First-principles data

[rev-vdW-DF2] bare Mo(110), band of the C-C stretch of CH bonded to two C and two Mo (mixed with the bend of CH bonded to two C and three Mo; bend of CH bonded to two C and two Mo; one mode per cell) at the reacting site after the step Pt(MeCp)Me3 → Pt(MeCp)Me2* + Me*, 1.1 nm² cell (remark: not checked against measurements; other bonds also changed, which the equation doesn't show; the product may have lower forms): surface-normal component of the infrared intensity per cell = 0.2 km/mol
[HSE06 on r2SCAN geometries] amorphous Ga-Zn-O with Ga:Zn = 5:1, Ga atom (bonded to 5 O; 3.86 Å from the defect) at interstitial H (charge -1; as H on metal; nearest metals Ga at 1.6 Å, Ga at 2.3 Å, Ga at 2.6 Å, Ga at 3.0 Å and Ga at 3.2 Å) (remark: such values missed their lab check; a learned potential made the glass; usually not the lowest form at this charge; the sign means little, as η is near 1): ⁷¹Ga NMR quadrupolar coupling parameter C_Q = -8.2 MHz
[rev-vdW-DF2] α-cristobalite SiO₂(101) surface with 4.9 single silanol groups per nm², band of the O-H stretch of weakly hydrogen-bonded OH bonded to Si (the lower in wavenumber of 2 such; 2 modes per cell) at the reacting site before the step O-HfCl3* + Me2NNH2 → O-HfCl2(NHNMe2)* + HCl (earlier: HfCl4 binds at O-H and loses Cl as HCl), 1.6 nm² per periodic cell (remark: such values missed their lab check in r2SCAN+rVV10): intensity-weighted band centre (harmonic) = 3564 cm^-1
[DFT (PBEsol)] copper (space group Fm3̄m, cubic), random substitution of copper by magnesium, 25.0 for every 100 atomic sites of the perfect crystal (remark: the lattice partly rebuilt itself on relaxing; a cell changed shape, which a film might not allow): typical Mg–Mg NN distance = 2.78 Å, typical shortest Mg–Cu distance for each Mg atom = 2.55 Å, typical Cu–Cu NN distance = 2.47 Å